We ran PBE on tetragonal Y₂ScInN₄ (I4/mmm) and found that its lattice constant a is 4.768 Å, its c-axis length is 9.589 Å, its theoretical density is 5.997 g/cc, its average nearest-neighbour interatomic distance is 2.331 Å, its shortest In nearest-neighbour distance is 2.384 Å and its distance from indium to the furthest atom in its first coordination sphere is 2.555 Å.